Formula & Space group & Functional & Remark & Formation energy [eV per atom] \\
\hline
Sc2S2BrI & Pmm2 & r2SCAN+D3(BJ) & - & -2.16 \\
Pt2ZrTiS4Se4 & No. 12 & optB88-vdW & - & -0.88 \\
PbTaNbO6 & No. 8 & DFT-LDA & - & -2.79 \\
HfTi3C2N2 & No. 123 & GGA-PBEsol & - & -1.41 \\
Li2TaBiO6 & No. 146 & r2SCAN+rVV10 & - & -2.17 \\
Pb4MgS5 & R-3m & GGA-PBEsol & - & -0.71 \\
CsSr2F5 & No. 139 & GGA-PBEsol & - & -3.49 \\
Ga2Al2N3Sb & Cm & GGA-PBEsol & - & -0.35 \\
LiCaRuGa3 & No. 160 & r2SCAN+SOC & - & -0.40 \\
Ba3GeO & No. 74 & DFT-LDA & doubtful: it includes the strain energy of another functional's geometry & -1.52 \\
Ba10CaLa & No. 139 & WC & doubtful: it includes the strain energy of another functional's geometry & 0.07 \\
KSi & No. 156 & r2SCAN+D3(BJ) & - & 0.03 \\
NaCa2AsO & No. 123 & WC & - & -1.81 \\
Li5Ni & No. 189 & HSE & - & 0.09 \\
AuBiF4 & No. 141 & DFT-LDA & doubtful: it includes the strain energy of another functional's geometry & -1.74 \\
Mn3SnAs & No. 115 & r²SCAN & - & -0.10 \\
ZrHfNi2Ge4 & P4mm & HSE & - & -0.58 \\
Sn3Ge3S2Se2Te2 & No. 8 & GGA-PBEsol & - & -0.28 \\
ZnCd2Te3 & No. 36 & PET-MAD-S 1.6+D3(BJ) (machine-learned potential) & - & -0.55 \\
KNaSn2Br6 & No. 146 & GGA-PBEsol & - & -1.25 \\
Sr3ZnGe3Si2 & P-62m & PBEsol+D3(BJ) & - & -0.40 \\
Li2PbI4 & No. 12 & rev-vdW-DF2 & - & -1.24 \\
In3Ga2AsSb4 & No. 160 & SG4 & - & -0.05 \\
TiRu2Ge & Fm-3m & r²SCAN & - & -0.77 \\